Calculated properties

Q: What does ωB97M-V//ωB97X-D3(BJ) give for gaseous MnCp(CO)(PH3) (name: carbonyl(cyclopentadienyl)(phosphine)manganese) (remark: the singlet is spin-contaminated, so the true gap may differ much; a ground state's spin is unsure)?
A: The electronic energy of the singlet relative to the triplet is 0.35 eV.